Simulation summary

Task: estimate the HSE06 ΔSCF on r2SCAN+rVV10 geometries result for a C atom (in C8H21HfN2S; bonded to 2 H, N and C; one of 4 alike) of the adsorbed product of the step O-Hf(NEt2)3* + H2S → O-Hf(NEt2)2(SH)* + HNEt2 (earlier: Hf(NEt2)4 binds at O-H and loses NEt2 as HNEt2) on SiO2(101) (α-cristobalite, single SiOH: 4.9 nm⁻²) (adsorbate coverage of 0.61 per nm²) (remark: its lab check passed, but had no case like this; the product may have lower forms).
Answer: BE(C 1s) relative to E_vac of the surface prior to adsorption (single-line experimental calibration) 290.53 eV

Q: What does HSE06 on r2SCAN geometries give for an H on metal at an O vacancy holding one H (charge +1) in amorphous In-Ga oxide (In:Ga = 1:2) (remark: such values missed their lab check, which had only other elements; a learned potential made the glass; some sites aren't minima in HSE06; some sites include a lasting rearrangement of the glass)?
A: The size of the quadrupole coupling C_Q of ²H, mean over the 3 sites where it's bonded to 2 In and 1 Ga is 0.062 MHz and the size of the quadrupole coupling C_Q of ²H, mean over the 7 sites where it's bonded to 1 In and 1 Ga is 0.071 MHz.

Task: estimate the optB88-vdW//rev-vdW-DF2 result for the reaction CCHCHCC* → CHCHC* + C2* on Si/Ti-terminated Ti5Si3(0001) (remark: not checked against measurements; the program warned about an electronic state; an adsorbed atom has sunk below the surface).
Answer: reaction energy with each species adsorbed separately -2.28 eV

Q: What does HSE06 on r2SCAN geometries give for an O atom (bonded to 4 In; 2.80 Å from the defect) at an O vacancy with one H 2.7 Å away (charge -1; as H on metal; the missing O was bonded to 3 In and 1 Zn; the metals nearest to the vacant site are In at 1.5 Å, In at 2.1 Å, Zn at 2.2 Å, In at 2.4 Å and In at 3.7 Å) in amorphous InZnO_x (In/Zn = 2/1) (remark: such values missed their lab check; a learned potential made the glass; it may ionize in a larger cell; metals trap two of the electrons, and in HSE06 such forms are almost never as stable as charge +1)?
A: The ¹⁷O QCC (C_Q) is 3.05 MHz.

Q: What does HISS give for interstitial H near the interfaces of ZrO2 on an interfacial SiO2 layer on Si(001) (2.1 Å deep in amorphous SiO2, measured from interface 2, its first interface with ZrO2, bonded to 1 O when charged +1, to 1 Zr when charged -1) (remark: one site in one model; one charge is only metastable; the same calculation in HSE06 missed its lab check)?
A: The energy of the +1/0 charge transition level above the valence-band maximum of silicon is 2.81 eV and the energy of the 0/-1 charge transition level above the valence-band maximum of silicon is -1.46 eV.

Q: What does DFT (LDA) give for double-layer WSSe with AbA BcB stacking order and Se-terminated outer surfaces (planes Se, W, S, S, W, Se) (compressed along the stacking direction at 2 GPa, stacking written bottom first, anions in caps) (remark: not checked against measurements)?
A: The van der Waals gap (distance between facing atomic planes) is 2.709 Å, the electrostatic potential of the top vacuum region relative to the bottom one is -130.1 mV, the wavenumber of the rigid-layer shear mode is 23.8 1/cm, the ω_LBM (rigid layers) is 38.9 1/cm, the energy spacing between the highest and second-highest valence bands at K is 143 meV and the difference in mean electrostatic potential at the atomic sites (upper layer minus lower) is -128.3 mV.

Q: What does RPBE give for an isolated Mg adatom at the B-type step (triangular microfacet) on Al(111) (remark: the same calculation in r2SCAN+rVV10 missed its lab check on barriers)?
A: The upper-terrace diffusion barrier (hopping) is 0.056 eV, the Ed for hopping along the lower side of the step edge is 0.250 eV, the interlayer hopping barrier Ea, upper step edge → lower terrace is 0.076 eV, the Ehrlich–Schwöbel barrier via hopping (saddle-point energy at the step minus that on the terrace) is 0.092 eV, the activation energy for step descent via the exchange mechanism, starting at the upper edge is 0.041 eV and the ΔEES for the exchange mechanism, ETS(descent) − ETS(terrace) is 0.057 eV.

Q: What does PBE0-D3(BJ) on r2SCAN+rVV10 geometries give for the reaction Hf-O + NH3 → Hf-NH2 + H-O of one molecule with one Hf-O bond in non-crystalline Hf2Si2O5N2 (a single bond of length 2.24 Å selected for low TS energy, target Hf bound to 6 O, departing O bound to 1 Si plus 2 Hf at 98° and 142° from the bond) (remark: not checked against measurements; a learned potential made the glass; other bonds change too; the search is unsure in glasses with a metal; includes a lasting rearrangement of the glass)?
A: The energy of the pre-reaction complex relative to the gas-phase molecule and the bare glass is -0.66 eV.

Q: What does RPBE give for a regular Si–O bond near the interface in a HfO2/SiO2/Si(110) stack (1.0 Å into the amorphous SiO2 from interface 1, the upper (110) face of Si against SiO2, total charge 0, reaction: among the atoms of Si-O + H2, a step that breaks H-H and forms O-H and Si-H) (remark: one path at one site in one model; a more direct path may be much lower; may include a change elsewhere in the stack; not checked against measurements)?
A: The ΔETS vs. neutral site + H2(g) is 2.31 eV.

Q: What does B3LYP-D4/C-PCM give for the second transition state in the aqueous oxidation of the Ge-Si bond of Ge(OH)3-SiH3 (a cluster model of SiGe) by H2O2 with HCl (3 further explicit waters, etchant at 1 mol/L, its parts already together, multistep oxidation; at this point: Si-O forms and 2 H transfers)?
A: The Ge–Si(leaving group) distance is 4.572 Å and the imaginary frequency magnitude is 495 1/cm.

Task: estimate the DFT (r2SCAN) result for an In atom (with a share of the trapped electrons; neighbours O at 2.10, 2.17, 2.27 and 2.37 Å; nearest metal In at 2.97 Å; 1.59 Å from the defect) at an O vacancy with one H 4.1 Å away (charge -1; as H on metal; the missing O was bonded to 1 In and 2 Ga; the metals nearest to the vacant site are In at 1.6 Å, In at 1.6 Å, In at 2.9 Å, In at 3.2 Å and Ga at 3.5 Å) in amorphous InGaO_x (In/Ga = 2/1) (remark: such values missed their lab check, which had only other elements; a learned potential made the glass; metals trap two of the electrons, and in HSE06 such forms are almost never as stable as charge +1).
Answer: ¹¹⁵In C_Q 172 MHz and η (EFG) 0.28

Q: What does r2SCAN+rVV10 give for the reaction Si-Si + H2 → Si-H + H-Si of one molecule with one Si-Si bond in SiN:H (Si-rich, amorphous, H content 13 at.%, model Si52N56H16) (lowest identified by screening such bonds) (remark: barely checked against measurements; the glass is a bond-switching model; probably about 0.2 eV too low, to judge by coupled cluster on molecules)?
A: The energy of the transition state with respect to the separated reactants (free molecule and glass) is 1.35 eV.

Task: estimate the r2SCAN+rVV10 result for the reaction O-H* + O-Ti(NMe2)3* → (O)2Ti(NMe2)2* + HNMe2 (later ligand exchange; following O-H* + Ti(NMe2)4 → O-Ti(NMe2)3* + HNMe2; the grafted Ti is bonded to one O of the surface) on Si(100)-(2×1), with one OH and one H on each dimer, and every OH on the same side of the row (1.18 nm² cell) (remark: its k-points omit Γ, so the gap may be too wide).
Answer: computed band gap of the thin slab before the reaction step (surface states included) 1.54 eV

Q: What does r2SCAN+rVV10 give for the removal of one surface atom as GeCl4(g) on Ge(111) with a full top-site Cl termination (one Cl per top Ge atom) after adsorbing 1.6 Cl per nm² (1.25 nm^2 surface supercell) (remark: not checked against measurements; a rebuilt layer, which a real surface needn't reach; an upper bound)?
A: The energy required for removal at the least strongly held site found, any ligands being taken from the surface is 1.59 eV.

Q: What does PBE0-D3(BJ)//ωB97X-D3(BJ) give for the gas-phase protolysis Sc(acac)3 + HI → Sc(acac)2I + Hacac (Hacac: acetylacetone (enol), acac: acetylacetonate) (remark: the same calculation in ωB97M-V missed its lab check on transition metals' reaction enthalpies)?
A: The enthalpy of reaction at 298 K is 23.0 kJ mol⁻¹.

Q: What does DFT (r2SCAN) give for Ag_W in a-W50Si20N30 (arithmetic mean over sites) (remark: a learned potential made the glass)?
A: The Bader effective charge of Ag, positive for electron loss is 0.05 e, the volume assigned to silver by Bader partitioning of the charge density is 15.9 Å3, the local magnetic moment of Ag is 0 μ_B and the minimum interatomic distance to Ag is 2.17 Å.

Q: What does harmonic transition-state theory on optB88-vdW//rev-vdW-DF2 give for MoOF4* → MoOF3* + F* on Mo(110) precovered with 10.7 NH/nm² (cell cross-section 1.12 nm^2) (remark: the same calculation in rev-vdW-DF2 missed its lab check on clean surfaces' barriers; the barrier may be too high, as the path starts above the reactants' lowest state; the layer rearranges into a higher form than its reference, and a lower one may exist; may be too fast, as any rise to the separated fragments isn't counted)?
A: The log10(kf/s⁻¹) at 200 °C is 5.7, the log10(kf/s⁻¹) at 300 °C is 6.9, the log10(kf/s⁻¹) at 400 °C is 7.8 and the common logarithm of the reaction probability per surface collision from the gas phase at 300 °C, layer blocking not included is 0.0.

Task: estimate the r2SCAN with semicore states result for an In atom (bonded to 5 O at 2.00 to 2.23 Å) in amorphous multicomponent oxide with In, Ga and Zn cations in a mole ratio of 3:1:1 (pristine structure from quench run 6) (remark: such values missed their lab check, which had only other elements; a learned potential made the glass).
Answer: ¹¹⁵In C_Q -286 MHz

Q: What does r2SCAN ΔSCF on HSE06 geometries give for an O atom (bonded to 1 H at 1.03 Å, 1 Si at 1.63 Å and 1 Hf at 2.17 Å; bonded to the added H; 0.8 Å into the amorphous SiO2 from the interface) at interstitial H (charge +1; 0.6 Å into the amorphous SiO2 from the interface) in a stack of monoclinic HfO2(001) on amorphous SiO2 (remark: atoms' shifts narrowly missed their lab check; one small model of the interface; includes this model's interface dipole)?
A: The O 1s core-level shift relative to the mean binding energy inside the defect-free monoclinic HfO2 is 2.58 eV.

Task: estimate the r2SCAN on HSE06 geometries result for Cd on Ga's site next to Mn on Ga's site in wurtzite GaN (P63mc) (charge +1, spin 1, about Cs symmetry, nucleus: Ga with 4 N at 1.92 to 2.03 Å, 3.2 Å from the atom with the most spin, mean of 2 alike) (remark: the isotropic part lacks core polarization; in a test radical the isotropic part was over 25% off the all-electron value).
Answer: isotropic hyperfine parameter a(⁶⁹Ga) 28.8 MHz and anisotropic part (A∥ − a_iso)/2 of the ⁶⁹Ga hyperfine interaction 2.24 MHz

Task: estimate the DD-PBE0 on HSE06 geometries result for Y on the Zr site paired with N on the O site in monoclinic zirconia (P21/c) (charge state -1, total spin 1/2, O site with CN = 4 (avg. O–Zr 2.21 Å), point group ≈ C1) (remark: this charge is never the stable one).
Answer: total nitrogen spin population 0.81 electrons, total oxygen spin population 0.17 electrons, total yttrium spin population 0.03 electrons and total zirconium spin population -0.01 electrons

Q: What does LAK on r2SCAN geometries give for an O atom (bonded to 1 In and 2 Ga; 3.44 Å from the defect) at interstitial H (charge -1; as a hydroxyl; nearest metals Ga at 2.4 Å, In at 2.7 Å, Ga at 3.0 Å, Ga at 3.3 Å and Ga at 3.4 Å) in amorphous multicomponent oxide with In, Ga and Zn cations in a mole ratio of 1:4:1 (remark: such values missed their lab check; a learned potential made the glass; metals trap two of the electrons, and in HSE06 such forms are almost never as stable as charge +1; includes a lasting rearrangement of the glass)?
A: The ¹⁷O QCC (C_Q) is 6.29 MHz.

Q: What does PBEsol on r2SCAN geometries give for Re on the Si site in cubic nickel disilicide (Fm-3m) (remark: not checked against measurements)?
A: The dissolution energy of Re with elemental bulk Re and Si as reference states is 1.49 eV.

Task: estimate the hybrid DFT (HSE06) result for a vacant S site in sphalerite (zinc sulfide) (net spin moment: 1 μB for charge -1, 0 μB for charge -2) (remark: such barriers missed their lab check, and real ones can be far lower).
Answer: Eb,n (classical, CC diagram, q = -1 before capture) 0.05 eV and Marcus activation energy for electron capture by the defect in charge state -1 0.05 eV